Calculated properties

Within PET-OMat-S (machine-learned potential), CdHgZnSe3 (C222) is found to have a ΔEf of -0.49 eV per atom. Within BLYP, TiSi2TaC4 (P3m1) (remark: doubtful: it includes the strain energy of another functional's geometry) is found to have a ΔEf of -0.16 eV per atom. Within optB88-vdW, Y3CF5 (P-62m) (remark: doubtful: it includes the strain energy of another functional's geometry) is found to have a ΔEf of -3.25 eV per atom. Within PBEsol, InGa4P4Sb (R3m) is found to have a ΔEf of -0.25 eV per atom. Ta2NbN3 (P63/mmc) was studied in PBEsol, where its ΔEf equals -1.16 eV per atom. CsLiVO3 (Cmcm) was studied in PBE+U, where its ΔEf equals -2.36 eV per atom. Zn2CdSe3 (Cmc2_1) was studied in rSCAN (remark: doubtful: it includes the strain energy of another functional's geometry), where its ΔEf equals -0.81 eV per atom. Ga3AsSb2 (P3m1) was studied in MACE-MPA-0 (machine-learned potential), where its ΔEf equals -0.20 eV per atom. AlGaMgS4 (R3m) was studied in LDA, where its ΔEf equals -1.03 eV per atom. ZrPtCo5Ge6 (Cmm2) was studied in SCAN (remark: doubtful: it includes the strain energy of another functional's geometry), where its ΔEf equals -0.34 eV per atom. Pb3Ge7 (Cm) was studied in rev-vdW-DF2 (remark: doubtful: it includes the strain energy of another functional's geometry), where its ΔEf equals 0.19 eV per atom. VSnS3Se (P3m1) was studied in PBE+D3(BJ), where its ΔEf equals -0.60 eV per atom.